Task: estimate the DFT (PBEsol) result for BN in F-43m (-2.4% uniaxial strain along [001]).
Answer: strain energy 8.129 meV atom⁻¹ and uniaxial stress (tension positive) -17.30 GPa

Q: What does TPSS give for Ge2Sn4Se5Te in P3m1 (-1% isotropic strain within the (11-20) plane)?
A: The strain energy is 1.364 meV atom⁻¹ and the mean in-plane normal stress in the tension-positive convention is -0.837 GPa.

Q: What does DFT (PBEsol) give for ordered Al0.5In0.5P0.25As0.25Sb0.5 in Cm (-0.5% [100] uniaxial strain)?
A: The strain energy is 0.195 meV atom⁻¹ and the uniaxial stress (tension positive) is -0.451 GPa.

Task: estimate the DFT (r2SCAN) result for CsRbLiInH6 in P3m1 (+1.6% biaxial strain in the (0001) plane, other dimensions held).
Answer: strain energy 1.223 meV atom⁻¹ and mean in-plane normal stress in the tension-positive convention 0.689 GPa

Task: estimate the Stillinger-Weber (force field) result for ordered Zn0.5Hg0.5Te in P3m1 (-1.5% isotropic strain within the (11-20) plane).
Answer: strain energy 3.299 meV atom⁻¹ and mean in-plane normal stress in the tension-positive convention -1.144 GPa

Task: estimate the r²SCAN-L result for SrPdSb in P-6m2 (uniaxially strained by +3% along [1-100], zero transverse strain) (remark: doubtful).
Answer: strain energy 8.793 meV atom⁻¹

Q: What does DFT (r2SCAN) give for BeHg3S4 in I-42m (+1% isotropic strain within the (001) plane)?
A: The strain energy is 0.894 meV atom⁻¹ and the mean in-plane normal stress in the tension-positive convention is 0.634 GPa.

Q: What does SevenNet-l3i5 (machine-learned potential) give for Ti5In in P-62m (+0.5% isotropic strain within the (0001) plane)?
A: The strain energy is 0.296 meV atom⁻¹ and the mean in-plane normal stress in the tension-positive convention is 0.541 GPa.

Task: estimate the DFT (r2SCAN) result for K2NiF4-type dicalcium silicate ([001]–[100] shear strain: +4.5%).
Answer: strain energy 7.423 meV atom⁻¹ and stress in shear 4.984 GPa

Q: What does hybrid DFT (HSE06) give for ordered In0.6Al0.4Sb0.4As0.6 in R3m (uniaxially strained by +2% along [1-100], zero transverse strain)?
A: The strain energy is 3.765 meV atom⁻¹ and the uniaxial stress (tension positive) is 2.023 GPa.

Task: estimate the r²SCAN+D4 result for magnesium metasilicate post-perovskite in Cmcm (+1% [010] uniaxial strain).
Answer: strain energy 1.047 meV atom⁻¹ and uniaxial stress (tension positive) 4.151 GPa

Task: estimate the DFT (r2SCAN) result for β-PtO2 in Pnnm (-4.5% uniaxial strain along [001], other dimensions held).
Answer: strain energy 34.78 meV atom⁻¹ and uniaxial stress (tension positive) -22.79 GPa

Task: estimate the GFN1-xTB (tight binding) result for 2H-WSe2 in P63/mmc (+1.5% shear strain between [11-20] and [0001]) (remark: doubtful: it relaxed to a cell whose proportions differ from the given one's by over 8%).
Answer: strain energy 0.225 meV atom⁻¹ and stress in shear 0.249 GPa

Task: estimate the PET-OMat-S (machine-learned potential) result for TiMo7 in P4/mmm (-3% biaxial strain in the (001) plane, other dimensions held).
Answer: strain energy 52.69 meV atom⁻¹ and mean in-plane normal stress in the tension-positive convention -19.25 GPa

Q: What does TPSS give for CaMn2P2 in P-3m1 (+1.5% [0001] uniaxial strain) (remark: doubtful)?
A: The strain energy is 1.607 meV atom⁻¹ and the uniaxial stress (tension positive) is 2.187 GPa.

Q: What does DFT (r2SCAN) give for Al2Se5 in I4/m (+0.5% isotropic strain within the (001) plane)?
A: The strain energy is 0.149 meV atom⁻¹ and the mean in-plane normal stress in the tension-positive convention is 0.190 GPa.

Q: What does PET-OMat-S (machine-learned potential) give for ordered ScTe0.5S0.5 in R3m ((11-20) plane strained biaxially by +2%, remaining dimensions unchanged)?
A: The strain energy is 10.50 meV atom⁻¹ and the mean in-plane normal stress in the tension-positive convention is 3.669 GPa.

Q: What does TM give for Al2BAs3 in Imm2 (-0.5% isotropic strain within the (100) plane)?
A: The strain energy is 0.654 meV atom⁻¹ and the mean in-plane normal stress in the tension-positive convention is -1.085 GPa.

Q: What does DFT (r2SCAN) give for wurtzite ZnO in P63mc (+2.25% shear strain between [0001] and [1-100])?
A: The strain energy is 0.737 meV atom⁻¹ and the stress in shear is 0.872 GPa.

Task: estimate the LDA+SOC result for zinc telluride (+0.5% [111] uniaxial strain).
Answer: strain energy 0.181 meV atom⁻¹ and uniaxial stress (tension positive) 0.435 GPa

Task: estimate the N12 result for ordered Mg0.25Cd0.25Zn0.5O in Cmmm ([010]–[001] shear strain: +2.25%).
Answer: strain energy 0.632 meV atom⁻¹ and stress in shear 1.018 GPa

Q: What does Stillinger-Weber (force field) give for 2H-zinc sulfide (-1% isotropic strain within the (10-10) plane)?
A: The strain energy is 1.285 meV atom⁻¹ and the mean in-plane normal stress in the tension-positive convention is -1.070 GPa.

Task: estimate the Stillinger-Weber (force field) result for ordered Cd0.5Hg0.5S0.5Te0.5 in Pmm2 (-0.8% isotropic strain within the (001) plane).
Answer: strain energy 0.677 meV atom⁻¹ and mean in-plane normal stress in the tension-positive convention -0.467 GPa

Q: What does r²SCAN+D3(BJ)-ATM give for ordered Sn0.3Ge0.1Si0.6 in R3m ([0001]–[11-20] shear strain: +1.12%)?
A: The strain energy is 0.416 meV atom⁻¹ and the stress in shear is 0.488 GPa.